Ni12Sn3Sb [P4/mmm], Mn substituting for Ni (site 2 of 5), 8.33% Mn by DFT (r2SCAN) → lattice constant a 3.728 Å, lattice constant c 14.72 Å, mean distance from the doped site to its 12 nearest neighbours 2.634 Å, change in volume per atom 1.980 %
TaNi3, (0001) thin film, about 13 Å thick by vdW-DF-cx → work function 4.68 eV
HfZrRuCo [F-43m] by hybrid DFT (HSE06) → density of states within about 0.2 eV of the Fermi level 0.288 states/eV per atom, spin polarisation near the Fermi level 51.86 %, largest spin moment on one atom 1.723 μB
HfPtAl [P-62m, #189] by MACE-MPA-0 (machine-learned potential) → volume 17.6 Å³ per atom
Y5Rh2Au [Fmmm, #69], neutral antisite Au on the Y sublattice (4-fold site), 32-atom cell, from the pure elements by r²SCAN+SOC (remark: doubtful: it includes the strain energy of another functional's geometry) → defect formation energy -0.89 eV
K5AuCl4(100) surface [C2/m, #12], 12.9 Å film by DFT (r2SCAN) → surface energy 0.35 J/m²
La3Pt4 [R-3, #148], Co substituting for Pt (site 2 of 3), 1 in 16 by MACE-MPA-0 (machine-learned potential) → substitution energy 2.16 eV
MnFe2Pt [I4/mmm] by MACE-MPA-0 (machine-learned potential) (remark: not the ground state; doubtful: it relaxed to a cell whose proportions differ from the given one's by over 8%; without LO-TO splitting) → top optical phonon 236 cm⁻¹
InAl2GaBP5 [Cm, #8] by DFT (r2SCAN) (remark: doubtful: it includes the strain energy of another functional's geometry) → energy of formation -0.35 eV per atom
SnGe4C [Cm, #8] by DFT-PBEsol → lowest optical phonon at the zone centre (negative if imaginary) 48.67 cm⁻¹
MnCu2Ga [Fm-3m], (110) surface, 6.2 Å film by hybrid DFT (HSE06) → density of states within about 0.2 eV of the Fermi level 0.327 states/eV per atom, largest spin moment on one atom 4.363 μB
Li3Ba2TaN4(001) surface [C2/c, #15], 4.8 Å film by DFT (r2SCAN) → surface energy 0.84 J/m²
Zr4NiGa(101) surface [P4/mcc, #124], 6.1 Å film by DFT (r2SCAN) → work function 3.61 eV
ScTaFe4 [F-43m], Zr substituting for Ta, 1 in 4 by hybrid DFT (HSE06) → substitution energy -0.48 eV
MgScSe2 [P-3m1], Cl substituting for Se (next to 3 Mg and 3 Sc), 1 in 18 by DFT-PBEsol → substitution energy 0.86 eV
Pd12In3Sb [P4/mmm], neutral In vacancy (site 2 of 2), 32-atom cell by r²SCAN+SOC → density of states within about 0.4 eV of the Fermi level 0.694 states/eV per atom
Mg5Rh4Ga2(001) surface [P-1, #2], 14.9 Å film by optB86b-vdW → density of states within about 0.2 eV of the Fermi level 0.355 states/eV per atom
Au2AgCuIn(11-20) surface [R3m, #160], 7.4 Å film by DFT-PBEsol → work function 4.40 eV
SrRh2Ga2 [Cmme], Si substituting for Ga (4-fold site), 1 in 12 by PET-OMat-S (machine-learned potential) → substitution energy -0.38 eV
Sr2MgGa3Al4 [C222], Ca substituting for Sr, 1 in 6 by DFT (r2SCAN) → density of states within about 0.4 eV of the Fermi level 0.241 states/eV per atom
CoI3 [C2/m, #12], two-dimensional (2D) nanosheet, 3 layers by DFT (LDA) → electron affinity 4.97 eV
Mo3Ge4Si2 [C2/m, #12], Ga substituting for Ge (next to 3 Ge, 5 Mo and 2 Si), 1 in 12 by DFT (r2SCAN) → substitution energy -0.16 eV
Sc4Ru3Si [P4/mmm, #123] by SevenNet-l3i5 (machine-learned potential) (remark: without LO-TO splitting) → top optical phonon 306 cm⁻¹
Ag2Al [Cm, #8], neutral missing Ag atom (site 3 of 4), 36-atom cell, Al-rich by MACE-MPA-0 (machine-learned potential) → defect formation energy 0.54 eV
TaMoSe3Te [Pmm2, #25], neutral missing Mo atom (next to 4 Se and 2 Te), 24-atom cell by rVV10 (remark: doubtful: the cells may differ in a second way, such as a distortion that only some of them made, so their differences needn't come from the stated change) → density of states within about 0.4 eV of the Fermi level 0.479 states/eV per atom
HfSi2C3 [Imm2, #44], Lu substituting for Hf, 1 in 9 by MS-B86bl (remark: doubtful: it includes the strain energy of another functional's geometry) → substitution energy 1.38 eV
CdZn4SeTe4 [Cm], neutral Zn vacancy (site 1 of 4), 30-atom cell, from the pure elements by DFT-PBEsol → defect formation energy 2.23 eV
In2S3 [Cm], sheet, 1 layer by r²SCAN+D3(BJ) → hole mass (harmonic mean over directions) 0.942 m_e
Co4B3 [C2/c, #15], neutral antisite Co on the B sublattice (9-fold site), 42-atom cell, B-rich by DFT-PBEsol → defect formation energy 4.13 eV
BaLa5S8 [I-4, #82], neutral antisite Ba on the La sublattice (site 1 of 2), 28-atom cell by DFT (LDA) → density of states within about 0.4 eV of the Fermi level 0.548 states/eV per atom
Cu3Nb2O8 [P-1], Sc substituting for Cu (site 2 of 2), 8.33% Sc by DFT (r2SCAN) (remark: not the ground state) → lattice constant a 5.205 Å, lattice constant b 5.490 Å, lattice constant c 6.025 Å, mean distance from the doped site to its 4 nearest neighbours 2.048 Å, change in volume per atom 0.457 %
Ba2Nb5O9 [P4/mmm, #123], Ta substituting for Nb (5-fold site), 1 in 10 by r²SCAN+SOC → density of states within about 0.4 eV of the Fermi level 0.176 states/eV per atom